Computed values

crystal & space group & case & method & remark & result \\
\hline
clean NiAl(110) with adsorbed AlCl3 & - & adsorbed without dissociation, 1.08/nm² & r²SCAN+rVV10 & - & deformation energy of the surface 0.16 eV; deformation energy of the adsorbate 1.48 eV; interaction energy of the deformed adsorbate and surface -3.46 eV; nonlocal dispersion term of the adsorption energy -0.40 eV; zero-point energy change on adsorption 0.01 eV; highest harmonic wavenumber of the adsorbate 517 cm-1 \\
ZrBr3 adsorbed on Si-terminated ZrSi2(021) (axes c < a < b) & - & - & detailed balance with unit sticking on optB88-vdW//rev-vdW-DF2 & the same calculation in rev-vdW-DF2 missed its lab check on binding energies & log10 of the desorption rate constant in s⁻¹ (200 °C) -18.6; log10 of the desorption rate constant in s⁻¹ (300 °C) -12.2; log10 of the desorption rate constant in s⁻¹ (400 °C) -7.8 \\
Si-terminated HfSi(210) slab with N$_{2}$ adsorbed (bulk axes b < c < a) & - & - & optB88-vdW//rev-vdW-DF2 & the same calculation in rev-vdW-DF2 missed its lab check on binding energies & harmonic free energy of adsorption at 10 Pa (200 °C) 0.31 eV; harmonic free energy of adsorption at 10 Pa (300 °C) 0.52 eV; harmonic free energy of adsorption at 10 Pa (400 °C) 0.73 eV \\
perovskite polymorph of CaHfO$_{3}$ & - & (110) film at -2% biaxial strain, space group Pnma & r²SCAN+rVV10 & not checked against measurements & mean bond length of Ca 2.429 Å; shortest bond of Ca 2.291 Å; effective coordination number of Ca 6.5; largest displacement of Ca from its ideal site 0.32 Å; mean bond length of Hf 2.072 Å; shortest bond of Hf 2.055 Å \\
gaseous PtOF2 & - & name: difluorooxoplatinum & PBE0-D3(BJ)//ωB97X-D3(BJ) & the singlet is spin-contaminated, so the true gap is probably about twice this & electronic energy of the singlet relative to the triplet 0.11 eV \\
otherwise H-terminated Ge(110) & - & band of the wag of SiH2 bonded to Ge and Si (one mode per cell) at the reacting site after the step Si2H6(g) → Si2H5* + H* (at two bonded surface atoms (bare Ge and bare Ge)), 1.4 nm² cell & DFT-PBEsol & the product may have lower forms & harmonic wavenumber 666 cm-1 \\
disilicon dinitride oxide (Si$_{2}$N$_{2}$O) & Cmc2$_{1}$, orthorhombic & $\mathrm{Ti_{Si}}$ center, charge -2, spin 1, about C1 symmetry, nucleus: Si with 3 N at 1.64 to 1.75 Å and 1 O at 1.65 Å, 3.13 Å from the atom with the most spin & PBEsol on HSE06 geometries & this charge is never the stable one; the ground state is unsure; the isotropic part lacks core polarization & isotropic ²⁹Si hyperfine coupling a -21.5 MHz; axial ²⁹Si hyperfine coupling b (A∥ = a + 2b) 0.61 MHz \\
gaseous AlBr3(PMe3)⁻ & - & doublet, anion of: tribromo(trimethylphosphine)aluminium & ωB97X-D3(BJ) & - & Al-Br distance (center to ligand) 2.489 Å; Al-P distance 2.459 Å; Br-Al-Br angle 119 degrees; Br-Al-P angle 84 degrees \\
amorphous Al$_{2}$O$_{3}$ with 7.2×10¹⁴ OH/cm² & - & MoF6 adsorbed on a full inhibitor layer of ethanol (bound by EtOH + OH* → C2H5O* + H2O; 5.4 per nm²), 1.11 nm² cell & HSE06-D3(BJ)//r²SCAN+rVV10 & not checked against measurements; one patch of a glass that a learned potential made; the adsorbed precursor has a lower state, perhaps behind a barrier; the slab has a lower form & molecular adsorption energy (negative if bound) -0.45 eV \\
indium monoantimonide (InSb) & F-43m, cubic & interstitial copper at an intrinsic stacking fault on the (111) plane, charge +1 & PBEsol on rescaled r²SCAN geometries (VASP) & not checked against measurements; a relaxation didn't converge; uncertain by about 0.005 eV from the potential step across the fault & segregation energy (on the lowest site in the fault, negative if bound, from the side of the polar fault on which the guest's energy is lower) -0.056 eV \\
aluminium antimonide (AlSb) & - & $\mathrm{O_{Sb}}$ center & r²SCAN+rVV10 with HSE06 band edges & spin-orbit coupling matters here, and is left out; a charge may not be stable; this method missed its lab check & transition level above valence band (+1/0) 0.63 eV; transition level below conduction band (+1/0) 1.12 eV; transition level above valence band (0/-1) 0.69 eV; transition level below conduction band (0/-1) 1.07 eV \\
formation of [In(C$_{3}$H$_{4}$N$_{2}$)(H$_{2}$O)$_{5}$]³⁺ from [In(H$_{2}$O)$_{6}$]³⁺ and C$_{3}$H$_{4}$N$_{2}$ in water with loss of H$_{2}$O & - & ligand, in any protonation state: pyrazole & DLPNO-CCSD(T)/CBS//B3LYP-D4 plus ωB97M-V/SMD solvation with no outer waters & the same calculation in ωB97M-V/SMD missed its lab check; the method's mean absolute error on like measurements is 9.5 log units; a structure keeps a stray imaginary mode & log10 of the binding constant at 25 °C 3.1 \\